According to revPBE, a neutral Sn-on-Ge antisite defect (site 1 of 2) in HfSnGe$_{2}$O$_{8}$ (space group I-4) (24-atom supercell, referenced to the pure elements) has a formation energy of 0.5 eV.
At the GGA-PBEsol level, the (0 0 1) facet of Rh-Co compound RhCo$_{2}$ (space group Immm) (11.5 Å thick film) shows a magnetic moment of 1.4 μB per atom.
At the PW91 level, Zr$_{3}$NbN$_{4}$ (zirconium niobium nitride) (space group Cmmm) shows a density of states within about 0.4 eV of the Fermi level of 0.350 states/eV per atom.
At the MACE-MPA-0 (machine-learned potential) level, the Mo-Fe-Al compound MoFeAl (space group I4mm) shows a formation energy of -0.2 eV per atom.